DFT results

Cd2ZnS3 in C2, no. 5; PBE0@PBE; theoretical minimum direct energy gap 3.096 eV
ordered Ga0.6Al0.4P0.8As0.2 in Cm, no. 8; PBEsol; volume per atom 21 Å3/atom
ordered Mg0.4Cd0.2Zn0.4O in R3m, no. 160, neutral Zn interstitial, supercell of 30 atoms; PBEsol; theoretical maximum gap around the Fermi energy 0.417 eV; theoretical E_LUMO − E_HOMO 0.000 eV
ordered AlP0.5As0.5(11-20) surface in R3m, no. 160, 11.8 Å slab; rSCAN; VBM depth below vacuum 5.8 eV
BeZnO2 in I-42d, (110) surface, 6.1 Å film; SevenNet-0 (machine-learned potential); surface energy γ 1.0 J/m2
In4GaAs5 in Cm, neutral O interstitial, 30-atom cell, from the pure elements; r2SCAN (remark: doubtful: it includes the strain energy of another functional's geometry); formation energy -1.1 eV
Fe2Ni(10-10) surface in P-3m1, no. 164, 7.0 Å slab; PBEsol (remark: doubtful: it includes the strain energy of another functional's geometry); surface energy γ 2.2 J/m2
ordered In0.5Al0.5As0.75Sb0.25 in Pm, no. 6; PBEsol; volume per atom 27 Å3/atom
Si5C3 in Pm, no. 6, neutral vacant C site (site 2 of 3), supercell of 32 atoms; LAK; near-Fermi-level density of states (DOS, window half-width ≈ 0.4 eV) 0.096 states/eV per atom
Tl2SbBi in P4/mmm, no. 123; optB88-vdW; near-Fermi-level density of states (DOS, window half-width ≈ 0.4 eV) 0.515 states/eV per atom
MnFeNi2 in I-4m2, (100) surface, 7.0 Å film; PBEsol (remark: not the ground state); theoretical bandgap 0.0 eV
SnSTe in P3m1, no. 156, sheet, 3-layer slab; r2SCAN+D3(BJ); near-Fermi-level density of states (DOS, window half-width ≈ 0.2 eV) 0.241 states/eV per atom
ordered Cd0.5Hg0.5Te in R3m, no. 160, neutral vacant Hg site (site 2 of 2), 32-atom simulation cell, with respect to the elemental phases; PBEsol; formation energy 1.6 eV
ordered Si1.5Ge1.5N4 in Pm, no. 6; PBEsol; lattice constant a 7.817 Å; unit-cell parameter b 2.995 Å; c 7.848 Å
As2O3 in P21/c, sheet, 2 layers; r2SCAN+rVV10; theoretical minimum direct energy gap 4.059 eV [experimental value: bulk As2O3 (monoclinic, P21/c): band gap = 4.0 eV]
A15 Ta3Sb, Pb substituting for Sb, site fraction 1/8; PBEsol (remark: doubtful: it includes the strain energy of another functional's geometry); energy of substitution 1.5 eV
SbNbS4 in P3m1, Ti substituting for Nb, 1 in 4; LDA (remark: doubtful: it includes the strain energy of another functional's geometry); energy of substitution -0.8 eV
iron (Fe), (001) film, around 13 Å in thickness; MS2; work function φ 3.8 eV
SnSi3 in P3m1, (11-20) surface, 8.0 Å film, hydrogen-capped; HSE06; electron affinity χ 2.9 eV
platinum diarsenide (PtAs2) in Pa-3, no. 205; PBE; isotropic shear modulus μ (Hill approximation) 82.72 GPa; E_VRH 206.0 GPa; elastic stiffness coefficient c11 288.1 GPa; elastic stiffness coefficient c12 58.27 GPa; elastic stiffness coefficient c44 66.24 GPa; ν_VRH 0.245
ScZnAlO4 in R3m, no. 160; r2SCAN; ΔHf -3.0 eV per atom
ZrV3 in Fm-3m, no. 225; PBE; ρ 6.489 g/cm3; mean nearest-neighbour distance 2.727 Å; lattice constant a 6.298 Å; avg. distance from V to its 8 NNs 2.727 Å; avg. distance from Zr to its 8 NNs 2.727 Å
CoNi2Si6(100) surface in I4/mmm, no. 139, 5.7 Å slab; PBEsol; surface energy γ 1.8 J/m2
ordered ScIn0.5Ga0.5O3 in Cm, no. 8; PBEsol; theoretical maximum gap around the Fermi energy 3.003 eV; theoretical E_LUMO − E_HOMO 3.003 eV